Simulation summary

C2H7N7O3 in No. 43
functional: r2SCAN+rVV10
closest H–N contact distance: 1.02 angstrom
closest C–H contact distance: 1.09 angstrom
closest O–N contact distance: 1.25 angstrom
N–N nearest-neighbor distance: 1.27 angstrom
closest C–N contact distance: 1.31 angstrom

manganese titanate (MnTiO3) in No. 12
functional: r2SCAN+U
size of the Ti NMR quadrupolar coupling CQ: 19.8 MHz
max. NQR freq. (Ti): 4.10 MHz

La2MgPd3Si4 in No. 115
functional: r²SCAN
average Bader volume of La: 21.4 Å³
average Bader volume of Mg: 6.0 Å³
average Bader volume of Pd: 21.6 Å³
average Bader volume of Si: 19.1 Å³

RbCuAmS3 in No. 63
functional: r2SCAN+rVV10
calculated band gap with SOC: 0.00 eV

InV2O5 in No. 63
functional: r2SCAN+U
electron occupation of the 2p subshell per oxygen atom: 4.9
occupied O 2p band centre relative to EF: -4.59 eV

CoRhAl2 in No. 123
functional: r²SCAN
plasma frequency ωp: 3.95 eV
r.m.s. Fermi speed: 5.67 ×10⁵ m/s
ρλ: 19.9 ×10⁻¹⁶ Ω m²
minimum plasma energy ħω_p: 3.38 eV
maximum plasma frequency: 4.21 eV
ρ0λ along the best axis: 17.1 ×10⁻¹⁶ Ω m²

C10H20Cl2N2O2Si2 in No. 14
functional: r2SCAN+rVV10
conduction-band effective mass: 15.00 m_e

K2TaTe3O12 in No. 166
functional: r²SCAN
R(450 nm): 8 %
R(550 nm): 7 %
R(633 nm): 5 %
R(650 nm): 5 %

vanadyl molybdate (VMoO5) in No. 8
functional: r2SCAN+U
slope of Eg versus pressure: -6.7 meV/GPa
calculated ∂Eg/∂(ln V): 0.47 eV
calculated derivative of the smallest direct gap with respect to ln V: 1.95 eV
d ln M/d ln V: 0.43
bulk modulus of elasticity: 69.2 GPa

Tb3Si2O6Cl5 in C2/m
functional: r²SCAN
electron occupation of the 5d subshell per terbium atom: 1.2
terbium 5d band centre (filled states only, valence band top at zero): -2.21 eV
electron occupation of the 3p subshell per silicon atom: 0.9
silicon 3p band centre (filled states only, valence band top at zero): -4.42 eV
electron occupation of the 2p subshell per oxygen atom: 5.1
oxygen 2p band centre (filled states only, valence band top at zero): -2.57 eV

Na2CuHgBr6 in P1
functional: r2SCAN+rVV10
size of the spin moment per copper atom with spin-orbit interaction included: 0.48 μ_B

ScHfTi2N4 in No. 10
functional: r²SCAN
stiffness coefficient c11: 516 GPa
stiffness coefficient c12: 136 GPa
stiffness coefficient c13: 150 GPa
stiffness coefficient c22: 502 GPa
stiffness coefficient c23: 153 GPa
stiffness coefficient c33: 488 GPa

C18H15Cl6NO5 in No. 1
functional: r2SCAN+rVV10
shear elastic modulus: 5.9 GPa
elastic modulus (E): 15.2 GPa
Poisson's ratio: 0.30
crystal density: 1.76 g/cm^3
bulk modulus of elasticity: 12.4 GPa
universal anisotropy index A^U: 3.1

Pd2GeSi in No. 11
functional: r²SCAN
stiffness coefficient c46: 0.5 GPa

Bi2ZnMnO6 in No. 99
functional: HSE
calculated minimum direct energy gap: 2.01 eV
calculated band gap with SOC: 1.80 eV

Ta6Mo5Pt in Immm
functional: r²SCAN
real dielectric function ε1(633 nm): -2.1
optical dielectric constant (imaginary part, 633 nm): 32

Hf4CoZn3 in No. 123
functional: r²SCAN
remark: metallic, and in good metals electrons carry most of the heat
ratio of bulk to shear moduli (K/G): 2.40
speed of sound (longitudinal): 4.15 km/s
transverse sound velocity: 2.15 km/s
average sound velocity: 2.41 km/s
TD: 277 K
κL,min: 0.70 W m-1 K-1

Rh5SnP in No. 123
functional: r²SCAN
EFG Vzz (Sn): -1.32 ×10²¹ V/m²
EFG asymmetry parameter η at the Sn site: 0.00
EFG Vzz (P): 2.19 ×10²¹ V/m²
EFG asymmetry parameter η at the P site: 0.00

Nb2WSi6 in No. 21
functional: r²SCAN
stiffness coefficient c11: 401 GPa
stiffness coefficient c12: 78.7 GPa
stiffness coefficient c13: 95.5 GPa
stiffness coefficient c22: 368 GPa
stiffness coefficient c23: 109 GPa
stiffness coefficient c33: 478 GPa

Zr2TiAuO in No. 123
functional: r²SCAN
N_4d(EF) of Zr in states/(eV·Zr atom): 0.76
N_3d(EF) of Ti in states/(eV·Ti atom): 0.58
N_5d(EF) of Au in states/(eV·Au atom): 0.12
N_2p(EF) of O in states/(eV·O atom): 0.050

Ti2NbAuN in No. 123
functional: r²SCAN
average net Bader charge per Ti atom: 1.41 e
average net Bader charge per Nb atom: 1.22 e
average net Bader charge per Au atom: -2.08 e
average net Bader charge per N atom: -1.97 e

Fe4Pt5Al in P4/mmm
functional: r²SCAN
average net Bader charge per Fe atom: 0.78 e
average net Bader charge per Pt atom: -1.07 e
average net Bader charge per Al atom: 2.22 e

ScMgPt6 in No. 123
functional: r²SCAN
volume: 15 Å³/atom

Au2InAl2 in No. 194
functional: r²SCAN
ε2^inter(3 eV): 14
ε2^inter(5 eV): 3.7

Sc2Pt4Ga3 in No. 12
functional: r²SCAN
N_3d(EF) of Sc in states/(eV·Sc atom): 0.34
N_5d(EF) of Pt in states/(eV·Pt atom): 0.13
N_4s(EF) of Ga in states/(eV·Ga atom): 0.037
N_4p(EF) of Ga in states/(eV·Ga atom): 0.23

LaZn2Ge in No. 123
functional: r²SCAN
L*: 87
CIE 1976 a* coordinate: -3
CIE b*: 7
CIELAB chroma C*: 7

MgAgZn3 in No. 11
functional: r²SCAN
volume: 16 Å³/atom

Pd4Zn3Al2 in No. 12
functional: r²SCAN
stiffness coefficient c46: -11.6 GPa

Zr6Sn2Si in No. 189
functional: r²SCAN
ρ × λ (worst axis): 80.9 ×10⁻¹⁶ Ω m²

YbMn2Ge2 in No. 139
functional: r²SCAN
ε2^inter(3 eV): 13
ε2^inter(5 eV): 8.8

C12H16Br2N4NiO4 in P21/c
functional: r2SCAN+rVV10
heat of formation: -0.4 eV per atom

Ti2Zn2Ga in Cmmm
functional: r²SCAN
ε2^inter(0.5 eV): 47
ε2^inter(0.75 eV): 51
ε2^inter(1 eV): 47
ε2^inter(1.25 eV): 34
ε2^inter(1.5 eV): 26
ε2^inter(2 eV): 16